DFT results

| formula | space group | system | functional | static dielectric constant |
|---|---|---|---|---|
| cubic perovskite RbZnF3 | #221 | (111)-plane biaxial strain: +1.5%, cell clamped out of plane | DFT (PBE) | 10.9 |